r2SCAN ΔSCF on r2SCAN+rVV10 geometries predicts that a C atom (bonded to H and 2 O) of intact adsorbed HCOOH on clean Rh(111) (coverage 1.01 per nm²) (remark: not checked against measurements; at best metastable, as a reacted form is lower) has a C 1s core-level shift relative to C bonded to H and 2 O in gas-phase HCOOH, with the work function of the adsorbate-free surface added of -3.07 eV, an initial-state part of the C 1s shift (relative to C bonded to H and 2 O in gaseous HCOOH, after adding the adsorbate-free surface's work function) of 1.34 eV and a final-state (screening) part of the C 1s shift (relative to C bonded to H and 2 O in gaseous HCOOH, after adding the adsorbate-free surface's work function) of -4.41 eV.
detailed balance with unit sticking on r2SCAN+rVV10//rev-vdW-DF2 gives AlH(N(CH3)2)2 adsorbed on Al-terminated Al3Ta(110) (remark: the same calculation in rev-vdW-DF2 missed its lab check on binding energies) a log10 k<sub>des</sub> (s⁻¹) at 200 °C of -14.6, a log10 k<sub>des</sub> (s⁻¹) at 300 °C of -8.7 and a log10 k<sub>des</sub> (s⁻¹) at 400 °C of -4.5.